PBE+D3(BJ) gives SnCdO2 (space group P4mm) a density of 6.412 g/cm³, a mean distance to the nearest neighbour of 2.217 Å, a lattice constant a of 3.960 Å, a lattice constant c of 4.345 Å and a mean distance from the Cd site to its 4 nearest neighbours of 2.231 Å.
DFT-LDA predicts that SnMoS4 (space group P-6m2) (+1.5% biaxial strain in the (0001) plane, other dimensions held) has a lowest optical phonon at the zone centre (negative if imaginary) of -30.21 cm⁻¹.